1. Ge<sub>3</sub>SSe<sub>3</sub>Sn [No. 6]: rev-vdW-DF2 calculated minimum direct band gap 0.808 eV
2. BaBiFeO<sub>6</sub>Sr [No. 216], +2.4% isotropic strain within the (001) plane: DFT-PBEsol (remark: not the ground state; doubtful) density of states within about 0.2 eV of the Fermi energy 0.098 states/eV per atom, DOS spin polarization near E<sub>F</sub> -65.77 %
3. GaNbO<sub>7</sub>Sr<sub>3</sub> [No. 107], -1% isotropic strain within the (001) plane: MACE-MPA-0 (machine-learned potential) strain energy 1.672 meV atom⁻¹, average of the two in-plane principal stresses (tension taken as positive) -1.905 GPa
4. CrMoO6 [P21/m]: rVV10 electron band mass 1.72 m_0
5. As<sub>2</sub>Mg<sub>2</sub>Sr [No. 164]: DFT-r2SCAN calculated minimum direct band gap 2.210 eV
6. Ba<sub>4</sub>O<sub>12</sub>SnZr<sub>3</sub> [No. 123], -2% isotropic strain within the (001) plane: MACE-MPA-0 (machine-learned potential) (remark: without LO-TO splitting) highest-frequency Γ mode without LO–TO splitting 672 cm⁻¹
7. Al<sub>2</sub>AsGaSb<sub>2</sub> [No. 44]: DFT-PBEsol (remark: without LO-TO splitting) highest-frequency Γ mode without LO–TO splitting 346 cm⁻¹
8. Ge2NI [Pmn21]: DFT-PBE hole effective mass m<sub>h</sub>* harmonically averaged over directions 0.361 m_0